Simulation summary

Within r2SCAN meta-GGA, the (001) surface of Sr3MgSi2O8 (C2/c) is found to have an E_surf of 1.1 J m⁻².